PBE gives the Al_Si defect in GeSi2N4 in I-42d (1 in 8) (remark: doubtful: it includes the strain energy of another functional's geometry) an energy of substitution of 0.8 eV.

PET-OMat-S+D3(BJ) (machine-learned potential) predicts that the Ga_Sn defect in stannite Cu2ZnSnS4 (1 in 4) has an energy of substitution of -0.7 eV.

AM05 gives Pb substituting for In in LuAu2In in Fm-3m (1 in 8) (remark: doubtful: it includes the strain energy of another functional's geometry) an energy of substitution of 0.7 eV.

MACE-MPA-0 (machine-learned potential) predicts that the S_N defect (next to 1 Cr and 5 Ti) in Ti3CrN4 in P4/mmm (1 in 16) has an energy of substitution of 2.5 eV.

SCAN predicts that the W_Nb defect (site 1 of 3) in ordered NbAs0.75P0.25 in C2 (1 in 16) (remark: doubtful: it includes the strain energy of another functional's geometry) has an energy of substitution of 1.7 eV.

optB88-vdW predicts that the W_Mo defect in TaMoSe4 in P-6m2 (1 in 4) (remark: doubtful: it includes the strain energy of another functional's geometry) has an energy of substitution of 0.3 eV.

PBEsol predicts that the Hg_Al defect (site 4 of 5) in ordered W0.5Mo0.5Al5 in P312 (1 in 30) has an energy of substitution of 1.3 eV.

rSCAN gives Y substituting for Sr in tetragonal SrHfO3 in I4/mcm (1 in 6) (remark: doubtful: it includes the strain energy of another functional's geometry) an energy of substitution of 2.0 eV.

LDA predicts that the Mg_In defect (site 2 of 3) in ordered In0.5Al0.5P0.5As0.5 in Pm (1 in 6) (remark: doubtful: it includes the strain energy of another functional's geometry) has an energy of substitution of 0.1 eV.

rev-vdW-DF2 predicts that the P_Se defect (site 1 of 6) in NbW3S2Se6 in P3m1 (1 in 18) has an energy of substitution of 1.2 eV.

PBE gives Pd substituting for Pt in Pt2Al3 in P-3m1 (1 in 12) an energy of substitution of 0.7 eV.

PBE gives the Ga_Li defect in LiPt6Pd in P4/mmm (1 in 4) an energy of substitution of 0.0 eV.

PBE gives the Bi_Te defect in PbSnSeTe in R3m (1 in 7) (remark: doubtful: it includes the strain energy of another functional's geometry) an energy of substitution of 1.2 eV.

PET-OMat-S+D3(BJ) (machine-learned potential) gives the Cr_Mo defect (site 1 of 3) in ordered W0.25Mo0.75S0.5Se1.5 in Cm (1 in 6) an energy of substitution of 0.7 eV.

SevenNet-l3i5 (machine-learned potential) predicts that the Ge_Si defect (5-fold site) in CaIn2Si2 in P2 (1 in 12) has an energy of substitution of -0.6 eV.

PW91 predicts that the Si_Ga defect (next to 1 As and 3 P) in InGa2PAs2 in P3m1 (1 in 8) (remark: doubtful: it includes the strain energy of another functional's geometry) has an energy of substitution of 1.2 eV.

PBE gives Al substituting for Si (site 3 of 5) in SnSi5C6 in Cm (1 in 10) (remark: doubtful: it includes the strain energy of another functional's geometry) an energy of substitution of 1.2 eV.

LAK gives Br substituting for S in 1T-HfS2 in P-3m1 (under -3% of biaxial strain in the (0001) plane, 1 in 18) (remark: doubtful: it includes the strain energy of another functional's geometry) an energy of substitution of 0.5 eV.

MACE-MPA-0 (machine-learned potential) predicts that the Fe_Ru defect in ThRu2 in I41/amd (under +1% of biaxial strain in the (001) plane, 1 in 16) has an energy of substitution of 0.2 eV.

PBE predicts that the Ni_Li defect in Li2FeCoP2 in P-4m2 (1 in 8) has an energy of substitution of 0.8 eV.

PET-OMat-S (machine-learned potential) gives the Ti_Nb defect in HfTaNbC3 in P3m1 (1 in 4) an energy of substitution of -0.8 eV.

optB86b-vdW predicts that Ga substituting for Ge in Ge in Ia-3 (1 in 32) (remark: doubtful: it includes the strain energy of another functional's geometry) has an energy of substitution of -0.1 eV.

PET-OMat-S+D3(BJ) (machine-learned potential) gives the Zn_In defect in ordered In0.5Ga0.5S0.5Se0.5 in R3m (1 in 7) an energy of substitution of 0.4 eV.

PET-OMat-S (machine-learned potential) predicts that the Cr_W defect in ordered W0.5Mo0.5Se2 in P-6m2 (under +2.4% of biaxial strain in the (0001) plane, 1 in 4) (remark: doubtful: it includes the strain energy of another functional's geometry) has an energy of substitution of 0.3 eV.